Computed values

BaF$_7$Nb in P2$_1$/m / r²SCAN / valence-band separation E$_{v1}$ − E$_{v2}$ 0.00 eV
C$_{32}$H$_{32}$N$_2$ in P$\bar{1}$ / r2SCAN+rVV10 / valence-band separation E$_{v1}$ − E$_{v2}$ 0.89 eV
Li4TlBiO6 in C2 / r²SCAN / valence-band separation E$_{v1}$ − E$_{v2}$ 0.04 eV
Y2ZnO4 in Fd-3m / r²SCAN / valence-band separation E$_{v1}$ − E$_{v2}$ 0.00 eV
MgMoO$_6$Ra$_2$ in Fm$\bar{3}$m / r²SCAN / valence-band separation E$_{v1}$ − E$_{v2}$ 0.00 eV
Fr$_2$I$_6$KSc in Fm$\bar{3}$m / r2SCAN+rVV10 / valence-band separation E$_{v1}$ − E$_{v2}$ 0.00 eV
BaCaN$_3$Ta in Cmcm / r²SCAN / valence-band separation E$_{v1}$ − E$_{v2}$ 0.00 eV
Rb2CdI2Cl2 in Ama2 / r2SCAN+rVV10 / valence-band separation E$_{v1}$ − E$_{v2}$ 0.00 eV
CaPaO2N in I4/mcm, #140 / r²SCAN / valence-band separation E$_{v1}$ − E$_{v2}$ 1.33 eV
La3PSe6 in Cmc21 / r2SCAN+rVV10 / valence-band separation E$_{v1}$ − E$_{v2}$ 0.22 eV
K$_2$O$_4$Zn$_3$ in C2/c / r²SCAN / valence-band separation E$_{v1}$ − E$_{v2}$ 0.00 eV
Ag$_4$BeF$_6$ in Cc / r²SCAN / valence-band separation E$_{v1}$ − E$_{v2}$ 0.00 eV
C16H10HgN4S4 in C2 / r2SCAN+rVV10 / valence-band separation E$_{v1}$ − E$_{v2}$ 0.04 eV
Ba$_4$Bi$_3$F$_{17}$ in P1 / r²SCAN / valence-band separation E$_{v1}$ − E$_{v2}$ 0.01 eV
cubic FOY in F$\bar{4}$3m / r²SCAN / valence-band separation E$_{v1}$ − E$_{v2}$ 0.00 eV
GeMgO$_4$Zn in P4$_1$22 / r²SCAN / valence-band separation E$_{v1}$ − E$_{v2}$ 0.00 eV
MgO$_6$Rh$_2$Sn in R3 / r²SCAN / valence-band separation E$_{v1}$ − E$_{v2}$ 0.03 eV
Sr6SbAs2P in P21/c / r2SCAN+rVV10 / valence-band separation E$_{v1}$ − E$_{v2}$ 0.00 eV
Na$_3$S$_8$Y$_3$Zr in R$\bar{3}$m / r²SCAN / valence-band separation E$_{v1}$ − E$_{v2}$ 0.00 eV
Ba$_2$MgP$_2$ in Ibam / r2SCAN+rVV10 / valence-band separation E$_{v1}$ − E$_{v2}$ 0.22 eV
AcClO$_2$Pb in I4mm / r2SCAN+rVV10 / valence-band separation E$_{v1}$ − E$_{v2}$ 0.85 eV
Br$_6$CdErRb in P$\bar{3}$1c / r2SCAN+rVV10 / valence-band separation E$_{v1}$ − E$_{v2}$ 0.00 eV
Ag2GeTe2S in Cmc21 / r2SCAN+rVV10 / valence-band separation E$_{v1}$ − E$_{v2}$ 0.16 eV
KNi$_2$Se$_3$ in R$\bar{3}$m / r²SCAN / valence-band separation E$_{v1}$ − E$_{v2}$ 0.03 eV